Simulation summary

| crystal | case | theory | remark | result |
|---|---|---|---|---|
| a-InGaZnO<sub>4</sub> at a low density of 5.24 g/cm³ | O atom (bonded to 2 In and 2 Zn; 3.77 Å from the defect) at interstitial H (charge -1; as H on metal; nearest metals Ga at 1.6 Å, Zn at 1.8 Å, Ga at 3.0 Å, Zn at 3.2 Å and Ga at 3.3 Å) | HSE06 on r2SCAN geometries | such values missed their lab check; a learned potential made the glass; usually not the lowest form at this charge | ¹⁷O NMR quadrupolar coupling parameter C_Q 2.31 MHz |
| a-InZnO (In:Zn = 1:2) | O atom (bonded to 1 In and 3 Zn; 3.68 Å from the defect) at interstitial H (charge +1; as a hydroxyl; nearest metals Zn at 2.4 Å, Zn at 2.6 Å, Zn at 2.6 Å, In at 2.7 Å and Zn at 2.8 Å) | LAK on r2SCAN geometries | such values missed their lab check; a learned potential made the glass | ¹⁷O NMR quadrupolar coupling parameter C_Q 2.01 MHz |
| amorphous In-Ga-Zn oxide (In:Ga:Zn = 4:2:3) | O atom (bonded to 1 In and 3 Zn; 2.68 Å from the defect) at an O vacancy (charge 0; the missing O was bonded to 3 In; nearest metals In at 1.5 Å, In at 2.1 Å, In at 2.5 Å, Zn at 2.8 Å and Zn at 3.3 Å) | HSE06 on r2SCAN geometries | such values missed their lab check; a learned potential made the glass | ¹⁷O NMR quadrupolar coupling parameter C_Q 0.96 MHz |
| a-GaZnO (Ga:Zn = 1:5) | O atom (bonded to 4 Zn at 1.95 to 2.06 Å), defect-free, melt-quenched sample 2 | HSE06 on r2SCAN geometries | such values missed their lab check; a learned potential made the glass | ¹⁷O NMR quadrupolar coupling parameter C_Q 1.58 MHz |
| amorphous Ga-Zn oxide (Ga:Zn = 1:2) | O atom (bonded to 1 Ga and 3 Zn; 3.58 Å from the defect) at interstitial H (charge +1; as a hydroxyl; nearest metals Ga at 2.4 Å, Zn at 2.4 Å, Zn at 2.4 Å, Zn at 2.7 Å and Zn at 2.9 Å) | LAK on r2SCAN geometries | such values missed their lab check; a learned potential made the glass; includes a lasting rearrangement of the glass | ¹⁷O NMR quadrupolar coupling parameter C_Q -2.57 MHz |
| amorphous oxide with a metal composition of In:Ga:Zn = 3:1:1 | O atom (bonded to 3 In and 1 Ga; 2.72 Å from the defect) at interstitial H (charge -1; as H on metal; nearest metals In at 1.8 Å, In at 2.2 Å, Ga at 2.9 Å, In at 3.0 Å and Zn at 3.7 Å) | LAK on r2SCAN geometries | such values missed their lab check; a learned potential made the glass; usually not the lowest form at this charge; includes a lasting rearrangement of the glass | ¹⁷O NMR quadrupolar coupling parameter C_Q 1.85 MHz |
| amorphous In-Ga-Zn oxide (In:Ga:Zn = 3:2:1) | O atom (bonded to 3 In at 2.02 to 2.26 Å), defect-free, quenched sample 2 | DFT-r2SCAN | such values missed their lab check; a learned potential made the glass | ¹⁷O NMR quadrupolar coupling parameter C_Q 4.23 MHz; asymmetry η<sub>Q</sub> of the quadrupole coupling tensor 0.85 |
| amorphous oxide with a metal composition of In:Ga:Zn = 1:1:2 | O atom (bonded to 1 Ga and 2 Zn; 3.96 Å from the defect) at an O vacancy holding one H (charge +1; as H on metal; the missing O was bonded to 1 In, 1 Ga and 2 Zn; nearest metals In at 2.0 Å, Zn at 2.3 Å, Zn at 2.4 Å, Ga at 2.7 Å and Zn at 3.5 Å) | HSE06 on r2SCAN geometries | such values missed their lab check; a learned potential made the glass; includes a lasting rearrangement of the glass | ¹⁷O NMR quadrupolar coupling parameter C_Q 5.06 MHz |
| amorphous oxide with a metal composition of In:Ga:Zn = 2:1:1 | O atom (bonded to 3 In and 1 Ga; 3.90 Å from the defect) at interstitial H (charge -1; as a hydroxyl; nearest metals In at 2.6 Å, In at 2.7 Å, Zn at 2.8 Å, Ga at 2.8 Å and Zn at 3.2 Å) | HSE06 on r2SCAN geometries | such values missed their lab check; a learned potential made the glass; it may ionize in a larger cell; metals trap two of the electrons, and in HSE06 such forms are almost never as stable as charge +1 | ¹⁷O NMR quadrupolar coupling parameter C_Q 1.84 MHz |
| amorphous In-Zn oxide (In:Zn = 1:1) | O atom (bonded to 2 In and 1 Zn; 2.87 Å from the defect) at an O vacancy (charge 0; the missing O was bonded to 4 In; nearest metals In at 1.7 Å, In at 2.2 Å, In at 2.3 Å, In at 2.6 Å and Zn at 3.1 Å) | DFT-r2SCAN | such values missed their lab check; a learned potential made the glass; includes a lasting rearrangement of the glass | ¹⁷O NMR quadrupolar coupling parameter C_Q 4.87 MHz; asymmetry η<sub>Q</sub> of the quadrupole coupling tensor 0.18 |
| amorphous oxide with a metal composition of In:Ga:Zn = 1:1:4 | O atom (bonded to 1 Ga and 3 Zn; 3.09 Å from the defect) at an O vacancy (charge +2; the missing O was bonded to 1 In, 1 Ga and 2 Zn; nearest metals Ga at 2.0 Å, Zn at 2.1 Å, Zn at 2.6 Å, In at 2.7 Å and Zn at 3.2 Å) | DFT-r2SCAN | such values missed their lab check; a learned potential made the glass; includes a lasting rearrangement of the glass | ¹⁷O NMR quadrupolar coupling parameter C_Q -2.63 MHz; asymmetry η<sub>Q</sub> of the quadrupole coupling tensor 0.70 |
| amorphous In2O3 | O atom (bonded to 3 In at 2.04 to 2.14 Å), defect-free, quenched sample 2 | HSE06 on r2SCAN geometries | such values missed their lab check; a learned potential made the glass | ¹⁷O NMR quadrupolar coupling parameter C_Q 5.89 MHz |
| amorphous oxide with a metal composition of In:Ga:Zn = 5:1:6 | O atom (bonded to 2 In, 1 Ga and 1 Zn; 3.32 Å from the defect) at interstitial H (charge +1; as a hydroxyl; nearest metals Zn at 2.2 Å, Zn at 2.5 Å, In at 2.6 Å, In at 2.7 Å and Ga at 2.9 Å) | HSE06 on r2SCAN geometries | such values missed their lab check; a learned potential made the glass | ¹⁷O NMR quadrupolar coupling parameter C_Q -2.87 MHz |
| amorphous oxide with a metal composition of In:Ga:Zn = 2:1:3 | O atom (bonded to 2 In, 1 Ga and 1 Zn at 1.96 to 2.41 Å), defect-free, melt-quenched sample 1 | LAK on r2SCAN geometries | such values missed their lab check; a learned potential made the glass; the sign means little, as η is near 1 | ¹⁷O NMR quadrupolar coupling parameter C_Q 1.56 MHz |
| amorphous oxide with a metal composition of In:Ga:Zn = 1:3:2 | O atom (bonded to 2 Ga and 1 Zn; 2.95 Å from the defect) at an O vacancy (charge +2; the missing O was bonded to 1 In, 1 Ga and 1 Zn; nearest metals In at 2.2 Å, Ga at 2.5 Å, Zn at 2.7 Å, Zn at 3.0 Å and Ga at 3.8 Å) | HSE06 on r2SCAN geometries | such values missed their lab check; a learned potential made the glass; includes a lasting rearrangement of the glass | ¹⁷O NMR quadrupolar coupling parameter C_Q 5.58 MHz |
| amorphous oxide with a metal composition of In:Ga:Zn = 2:1:2 | O atom (bonded to 2 In and 2 Zn; 2.79 Å from the defect) at an O vacancy (charge +2; the missing O was bonded to 1 Ga and 3 Zn; nearest metals Ga at 2.1 Å, Zn at 2.2 Å, Zn at 2.3 Å, Zn at 2.7 Å and Zn at 3.2 Å) | LAK on r2SCAN geometries | such values missed their lab check; a learned potential made the glass; includes a lasting rearrangement of the glass | ¹⁷O NMR quadrupolar coupling parameter C_Q -1.13 MHz |